CaAuGa, film with its surfaces parallel to the (100) planes, slab thickness of about 8 Å, indexed in the ordered cell, Ca atoms nearest the surface replaced with Y; GGA-PBEsol; calculated electronic band gap: 0.00 eV